According to r2SCAN, an O vacancy near the interface of SiO2 on Si3N4 (model 2) (a-SiO₂ side, 5.4 Å from interface 1, site with 2 Si nearest neighbors) (remark: one site in one model; one charge is only metastable; its rebonding leaves an atom further out short of a bond; the same calculation in HSE06 missed its lab check) has a transition level above valence band of amorphous Si3N4 (+2/0) of -0.33 eV. At the r2SCAN level, hydrogen interstitial near the heterointerface of an amorphous Al₂O₃ film on amorphous Si₃N₄ (4.6 Å inside a-Al₂O₃ from interface 1, coordinated by 1 O (q = +1) or 1 Al (q = -1)) (remark: one site in one model; its depth differs with its charge; the same calculation in HSE06 missed its lab check) shows a transition level above valence band of amorphous Si3N4 (+1/-1) of 0.52 eV.